First-principles data

Within r2SCAN meta-GGA, TiFeAs₂ (P-3m1) is found to have an energy gain ΔE of the spin-spiral (SS) state vs. the lowest collinear state of 0.0 meV per magnetic atom, a spin rotation per unit length along the spiral propagation direction of 0 ° per nm and a deviation from collinearity of the nearest mutually rotated spins in the spin spiral of 0.00 °.
Within r2SCAN meta-GGA, ordered Sn₀.₂₅Ge₀.₅Si₀.₂₅ (P-4m2) is found to have a theoretical E_g (direct) of 0.36 eV.
Within r2SCAN meta-GGA, SrScZrN₃ (P2₁/m) is found to have a V/N of 13.5 Å3/atom.
Mg₃Sn (I4/mmm) was studied in r2SCAN meta-GGA, where its ρ_calc equals 3.55 g/cc, its cohesive energy equals 2.21 eV atom⁻¹ and its D(E_F) equals 0.336 per eV per atom.
Within HSE06 hybrid DFT, Na₄(OCN)I₃ (Pnma) is found to have a theoretical E_g of 4.52 eV.
ZnSc₃HfNb₅N₁₀ (C222₁) was studied in r2SCAN meta-GGA, where its G equals 192.9 GPa and its modulus of elasticity equals 471 GPa.
Within r2SCAN meta-GGA, Pt2HgCd (P4/mmm) is found to have an E_form of -0.22 eV atom⁻¹.
Within r2SCAN+U, LiMg₂CoMn₂O₈ (P4₃2₁2) is found to have a G of 70 GPa and a modulus of elasticity of 184 GPa.